formula; space group; system; theory; remark; result
gaseous RhCp(CO)(PH3); -; name: carbonyl(cyclopentadienyl)(phosphine)rhodium; ωB97M-V//ωB97X-D3(BJ); -; "Rh(4d) character of the attached electron's orbital at the anion's equilibrium geometry 38 %; C(2p) character of the attached electron's orbital at the anion's equilibrium geometry 28 %; P(3p) character of the attached electron's orbital at the anion's equilibrium geometry 8 %; P(3s) character of the attached electron's orbital at the anion's equilibrium geometry 6 %; C(2s) character of the attached electron's orbital at the anion's equilibrium geometry 5 %; Rh(5s) character of the attached electron's orbital at the anion's equilibrium geometry 5 %"
gas-phase dissociative ionization e⁻ + SiEt(OMe)2 → SiEt(OMe)⁺ + OCH3 + 2 e⁻; -; -; r²SCAN-D4//ωB97X-D3(BJ); not checked against measurements; thermochemical onset at 0 K 10.90 eV
α-quartz silica; P3221; Fe-on-Si substitution (Fe_Si), charge +1, spin 3/2, about C2 symmetry, nucleus: O with 2 Si at 1.60 to 1.63 Å, 4.22 Å from the atom with the most spin, mean of 2 alike, the higher in isotropic coupling's size of 2 such; HSE; -; "¹⁷O isotropic hyperfine coupling constant 0.76 MHz; oxygen-17 anisotropic hyperfine constant b, defined by A∥ = a + 2b 0.62 MHz; ¹⁷O quadrupolar coupling constant CQ -5.46 MHz; quadrupolar asymmetry parameter ηQ 0.23; spin density integrated over the atom's Voronoi cell -0.009 electrons; p-orbital spin population in the atom's PAW sphere -0.009 electrons"
ionizing collision of an electron with a free NH2 molecule producing NH + H⁺ + 2e; -; -; PBE0-D3(BJ)//ωB97X-D3(BJ); not checked against measurements; thermochemical onset at 0 K 17.54 eV
tungsten disilicide (WSi2); I4/mmm; Pt-on-W substitution (Pt_W), rich conditions defined by equilibrium with the elemental solids or by vacancy formation energies falling to zero, other intermetallic or compound phases disregarded; r²SCAN; "not checked against measurements; may not be converged with the cell's size"; "Pt impurity formation energy in the W-rich limit, referenced to bulk Pt 2.08 eV; Pt impurity formation energy in the Si-rich limit, referenced to bulk Pt 1.15 eV"
conversion of adsorbed CH3NC(CH3)NCH and adsorbed oxygen into adsorbed CH3NC(CH3)NC and adsorbed OH on Ni(111); -; -; optB88-vdW//rev-vdW-DF2; not checked against measurements; ΔE_rxn (species adsorbed separately) -0.19 eV
N2 interstitial in amorphous Ga-Zn oxide with a cation ratio of Ga:Zn = 1:5; -; next to a cavity, relaxed structure at charge 0: N2 molecule bound to Zn through one N at 2.39 Å, other N not metal-bound, EF at CBM, vs. N2(g); HISS; "a learned potential made the glass; not checked against measurements; without dispersion; one site in one model"; defect formation energy, q = 0 0.59 eV
amorphous 10:1:1 indium-gallium-zinc oxide; -; O atom (bonded to 4 In at 2.09 to 2.29 Å), undefected host, quenched structure no. 2; HSE06 on r²SCAN geometries; "such values missed their lab check; a learned potential made the glass"; electric quadrupole coupling constant C_Q of the O-17 nucleus -3.12 MHz
one Ni atom on a free-standing pristine NbS2 monolayer with the trigonal prismatic 1H structure; -; adsorbed state, 48-atom supercell of the sheet; rev-vdW-DF2; -; work function on the side with the atom 6.03 eV
SrHfO3 in the perovskite structure with 1 La and 1 N substituting for Sr and O, respectively, per 8 f.u.; -; lowest-energy ordering sampled, stress-free Pm structure; r²SCAN+rVV10; not checked against measurements; "effective coordination number (ECoN) of La 7.3; maximum displacement of lanthanum atoms from their ideal sites 0.18 Å; avg. bond distance for Hf 2.083 Å; smallest nearest-neighbor distance around Hf 2.062 Å; effective coordination number (ECoN) of Hf 6; maximum displacement of hafnium atoms from their ideal sites 0.04 Å"
monoclinic HfO2(010) between TiN(001) electrodes with 3.7 more O per nm²; -; "added O atom (bonded to 2 Ti at 1.94 to 2.03 Å and 1 Hf at 1.99 Å; 1.7 Å into the monoclinic HfO2(010) from the electrode's outer plane) at interstitial O (1.7 Å into the monoclinic HfO2(010) from the electrode's outer plane) in a stack"; r²SCAN ΔSCF; "atoms' shifts narrowly missed their lab check; one small model of the interface; includes a wider rearrangement of the stack; the shift's zero is unsure by a few tenths of an eV"; O 1s core-level shift relative to the mean binding energy 3 to 5.5 Å from the metal in defect-free monoclinic HfO2(010) -0.86 eV
gaseous tetraethylgermane (GeEt4); -; Ge atom (bonded to 4 C), gas phase, single molecule; r²SCAN+rVV10; -; interatomic distance between bonded Ge and C atoms 1.96 Å
SiF4 adsorbed on the Mo(110) surface precovered with 14.3 × 10^14 Si atoms/cm²; -; A = 1.12 nm²; r²SCAN+rVV10//rev-vdW-DF2; the same calculation in rev-vdW-DF2 missed its lab check on clean surfaces; "adsorption energy ΔE_ads (exothermic negative) -0.26 eV; change in E_ads with respect to the pristine surface (positive = less strongly bound) 0.06 eV"
hcp Ru(0001) / 7.1 N atoms per nm² / fcc Rh(111) junction; -; bottom layer first, strain at most 0.3%, close-packed rows parallel; GGA-PBEsol; "the same calculation in r2SCAN missed its lab check; an idealized interface"; minimum work of separation 3.09 J/m²
beta-silicon nitride; -; Cd-on-Si substitution (Cd_Si), total magnetic moment 1 μB for q = +1 and 2 μB for q = 0; HSE06 + one-dimensional multiphonon theory; "the spin is unsure; a lower electronic state was found; one vibration describes it poorly; such values missed their lab check badly, and real capture can be far faster"; "σp (direct multiphonon, 300 K, q = 0) 4.1e-18 cm²; σp (direct multiphonon, 150 K, q = 0) 3.7e-20 cm²; σp (direct multiphonon, 450 K, q = 0) 1.8e-17 cm²; nonradiative hole capture coefficient at 300 K, direct multiphonon emission, for a centre initially in charge state 0 4.8e-11 cm³/s; activation energy of the hole capture cross section near 300 K for charge state 0 0.12 eV"
Si(100)-(2×1), with one F on each dimer atom; -; one impact of a neutral 15 eV Ar atom, incident along the normal, on a line that passes 1.31 Å from Si 2.5 Å below the top and 0.63 Å from Si 3.9 Å below the top, slab at 0 K, depths below the host's highest atom, negative above it; r²SCAN molecular dynamics; one trajectory, not a mean; "slab KE at t = 48.8 fs 0.81 eV; slab KE at t = 57.7 fs 0.96 eV; slab KE at t = 68.5 fs 1.86 eV; slab KE at t = 82.6 fs 2.66 eV; slab KE at t = 157.6 fs 4.66 eV; slab KE at t = 211.6 fs 6.32 eV"